Simulation summary

r²SCAN+rVV10 gives the initially clean β-Si3N4(10-10) surface after adsorption of 6.8 HCl molecules per nm² (1.32 nm² surface cell) (remark: a rebuilt layer, which a real surface needn't reach; from a provisional projection) a mean H-N ICOHP for added H bonded to 1 N of -8.85 eV and an ICOBI-derived mean bond order of H–N bonds formed by added H having 1 N in the first coordination shell of 0.83.
r²SCAN+rVV10 gives a GaN(10-10) slab with 9.1 HCl per nm² adsorbed on its originally bare surface (0.99 nm² surface cell) (remark: a rebuilt layer, which a real surface needn't reach; from a provisional projection) a mean H-N ICOHP for added H bonded to 1 N of -8.62 eV and an ICOBI-derived mean bond order of H–N bonds formed by added H having 1 N in the first coordination shell of 0.80.